According to r2SCAN, the aluminum niobium oxide AlNbO4 (No. 13) has a V/N of 10.0 Å³ per atom.
According to LAK, intermetallic Ta2NbMo3 (No. 123) has a V/N of 17.5 Å³ per atom.
At the PBEsol level, GaB3Sb2As2 (Cm) shows a V/N of 17.7 Å³ per atom.
At the LDA level, intermetallic Ta2Al (No. 194) shows a V/N of 16.4 Å³ per atom.
According to HSE12, CoGe2 (I4/mcm) has a V/N of 13.3 Å³ per atom.
According to HSE06, ScNbO4 (C2/m) (+2.4% biaxial strain in the (001) plane) has a V/N of 14.1 Å³ per atom.
According to PBEsol, B4N2PAs (No. 160) (ε_[11-20] = +1.6%, uniaxial) has a V/N of 9.2 Å³ per atom.
At the HSE06 level, half-Heusler LuPdBi shows a V/N of 24.1 Å³ per atom.